Hf6MoGa2 (P-62m); PET-OMat-S (machine-learned potential); formation energy -0.2 eV/atom
TiSiC2 (R3m); AM05; formation energy -0.1 eV/atom
Hg5S2Se2Te (I-4m2); SCAN (remark: doubtful: it includes the strain energy of another functional's geometry); formation energy -0.2 eV/atom
Li2GaAlO4 (Pc); MACE-MPA-0+D3(BJ) (machine-learned potential); formation energy -2.6 eV/atom
stannous telluride (P6_3/mmc); SevenNet-l3i5 (machine-learned potential) (remark: doubtful: it includes the strain energy of another functional's geometry); formation energy -0.2 eV/atom [experimental value: SnTe (Fm-3m): formation enthalpy = -60.7 kJ/mol (298 K)]
WMoS2Te2 (P-6m2); r2SCAN meta-GGA (remark: doubtful: it includes the strain energy of another functional's geometry); formation energy -0.4 eV/atom
TaTi3Si2Ge2 (Pmmm); PET-OMAD-S (machine-learned potential); formation energy -0.5 eV/atom
Ba2HfMnO6 (P4/mmm); rSCAN (remark: not the ground state; doubtful: it includes the strain energy of another functional's geometry); formation energy -3.0 eV/atom
ZrTaC2 (Pmmm); PET-OMAD-S (machine-learned potential); formation energy 0.2 eV/atom
SbB3N4 (Pmm2); DFT-LDA (remark: doubtful: it includes the strain energy of another functional's geometry); formation energy -0.2 eV/atom
PtPd2NiSi4 (Pm); DFT (PBE); formation energy -0.5 eV/atom
CuInSSe (I2_12_12_1); PBEsol+D3 (remark: doubtful: it includes the strain energy of another functional's geometry); formation energy -0.5 eV/atom
Sc3HfIr8 (R3m); DFT-LDA; formation energy -0.7 eV/atom
ordered Sb2S0.5Se2.5, 2D slab; DFT (PBEsol); formation energy -0.2 eV/atom
ZnInAlO4 (R3m); r2SCAN meta-GGA; formation energy -2.3 eV/atom
Ba3BPO7 (P63mc); SevenNet-0 (machine-learned potential); formation energy -2.9 eV/atom
Ba2PbSnO6 (P4/mmm); r²SCAN+rVV10 (remark: doubtful: it includes the strain energy of another functional's geometry); formation energy -2.3 eV/atom
Cd2Sn2AsP3 (Pc); DFT (PBEsol) (remark: doubtful: it includes the strain energy of another functional's geometry); formation energy -0.1 eV/atom
BeZnS2 (P3m1); PBE+D3(BJ); formation energy -1.0 eV/atom
AgFeMnO4 (Imma); r2SCAN meta-GGA (remark: not the ground state; doubtful: it includes the strain energy of another functional's geometry); formation energy -1.4 eV/atom
ordered Sc0.6In0.4N (C2/m); r2SCAN meta-GGA (remark: doubtful: it includes the strain energy of another functional's geometry); formation energy -1.3 eV/atom
Sc2OSeTe (P1); DFT (PBEsol); formation energy -2.0 eV/atom
ScYO3 (Cm); r2SCAN meta-GGA; formation energy -3.7 eV/atom
HfZrCrN3 (P3m1); MACE-MPA-0 (machine-learned potential); formation energy -1.3 eV/atom